compound, system, theory, remark, isotropic ¹⁷O hyperfine coupling [MHz], principal ¹⁷O hyperfine value (smallest in size) [MHz], principal ¹⁷O hyperfine value (middle in size) [MHz], principal ¹⁷O hyperfine value (largest in size) [MHz]
amorphous InGaZnO_x (In/Ga/Zn molar ratio 1/2/1), "O atom (neighbours Ga at 1.84 Å (which has 3 O), Zn at 1.88 Å (4 O), In at 2.04 Å (6 O); 3.01 Å from the defect) at an O vacancy holding one H (charge 0; as H on metal; the missing O was bonded to 2 Ga and 1 Zn; nearest metals Zn at 1.7 Å, Ga at 1.9 Å, Ga at 1.9 Å, Ga at 3.1 Å and Zn at 3.3 Å)", HSE06 on r²SCAN geometries, not checked against measurements; a learned potential made the glass; it may ionize in a larger cell; this form is never the stable one in HSE06, -85.0, -76.0, -77.0, -102
amorphous In-Ga-Zn oxide (In:Ga:Zn = 1:4:1), "O atom (neighbours Ga at 1.87 Å (which has 4 O), Ga at 1.92 Å (4 O), Ga at 1.93 Å (3 O); 2.7 Å from the defect) at an O vacancy holding one H (charge 0; as H on metal; the missing O was bonded to 1 In and 2 Ga; nearest metals Ga at 1.7 Å, In at 2.2 Å, Ga at 2.9 Å, Ga at 3.2 Å and Ga at 3.6 Å)", HSE06 on r²SCAN geometries, not checked against measurements; a learned potential made the glass; it may ionize in a larger cell; this form is never the stable one in HSE06, -157, -142, -144, -186
amorphous In-Ga oxide (In:Ga = 2:1), "O atom (neighbours Ga at 1.82 Å (which has 4 O), In at 2.09 Å (6 O), In at 2.16 Å (4 O); 3.12 Å from the defect) at an O vacancy (charge +1; the missing O was bonded to 2 In and 1 Ga; nearest metals In at 2.0 Å, Ga at 2.0 Å, In at 2.0 Å, In at 3.5 Å and In at 3.9 Å)", LAK on r²SCAN geometries, not checked against measurements; a learned potential made the glass; the structure isn't a minimum in HSE06; it may ionize in a larger cell; this form is never the stable one in HSE06, -72.0, -63.7, -63.9, -88.6
amorphous In-Ga oxide (In:Ga = 1:2), "O atom (neighbours Ga at 1.88 Å (which has 4 O), Ga at 1.99 Å (4 O), In at 2.21 Å (4 O); 5.85 Å from the defect) at an O vacancy holding one H (charge 0; as H on metal; the missing O was bonded to 4 In; nearest metals In at 2.0 Å, In at 2.3 Å, In at 2.4 Å, Ga at 3.4 Å and Ga at 3.6 Å)", DFT (r2SCAN), not checked against measurements; a learned potential made the glass; it may ionize in a larger cell; this form is never the stable one in HSE06, -99.0, -95.0, -96.0, -107
amorphous Ga₂O₃ (a-Ga₂O₃), "O atom (neighbours Ga at 1.86 Å (which has 4 O), Ga at 1.91 Å (4 O), Ga at 2.06 Å (4 O); 5.71 Å from the defect) at an O vacancy holding one H (charge 0; as H on metal; the missing O was bonded to 3 Ga; nearest metals Ga at 1.5 Å, Ga at 2.0 Å, Ga at 3.0 Å, Ga at 3.2 Å and Ga at 3.3 Å)", LAK on r²SCAN geometries, not checked against measurements; a learned potential made the glass; this form is never the stable one in HSE06, -187, -174, -175, -212
amorphous gallium zinc oxide with an atomic Ga:Zn ratio of 2:1, "O atom (neighbours Ga at 1.86 Å (which has 4 O), Ga at 1.89 Å (3 O), Zn at 1.98 Å (4 O); 3.79 Å from the defect) at an O vacancy holding one H (charge 0; as H on metal; the missing O was bonded to 2 Ga and 1 Zn; nearest metals Ga at 1.8 Å, Ga at 1.9 Å, Zn at 3.3 Å, Ga at 3.3 Å and Ga at 3.3 Å)", DFT (r2SCAN), not checked against measurements; a learned potential made the glass; the structure isn't a minimum in HSE06; it may ionize in a larger cell; this form is never the stable one in HSE06, -96.0, -85.0, -85.0, -118
amorphous InGaZnO_x (In/Ga/Zn molar ratio 3/2/1), "O atom (neighbours Ga at 1.85 Å (which has 3 O), Zn at 1.93 Å (4 O), In at 2.11 Å (5 O); 3.3 Å from the defect) at an O vacancy holding one H (charge 0; as H on metal; the missing O was bonded to 2 In, 1 Ga and 1 Zn; nearest metals Zn at 1.9 Å, Ga at 2.0 Å, In at 2.5 Å, In at 3.0 Å and In at 3.6 Å)", LAK on r²SCAN geometries, not checked against measurements; a learned potential made the glass; it may ionize in a larger cell; this form is never the stable one in HSE06, -108, -98.0, -98.0, -127
amorphous indium gallium oxide with an atomic In:Ga ratio of 3:1, "O atom (neighbours Ga at 1.78 Å (which has 3 O), In at 2.07 Å (6 O), In at 2.22 Å (6 O); H at 2.26 Å; 1.92 Å from the defect) at an O vacancy with one H 3.9 Å away (charge 0; as H on metal; the missing O was bonded to 1 In and 2 Ga; the metals nearest to the vacant site are Ga at 1.4 Å, In at 2.2 Å, In at 2.5 Å, In at 2.6 Å and In at 3.6 Å)", LAK on r²SCAN geometries, not checked against measurements; a learned potential made the glass; this form is never the stable one in HSE06, -36.3, -17.7, -18.4, -72.7